DFT results

Formula  Symmetry  Theory  Calculated bandgap [eV]
rhombohedral Au-Cu-Sn compound Au₂CuSn  R3m, no. 160  HSE  0.0
CaBeAsH  P3m1  HSE  2.0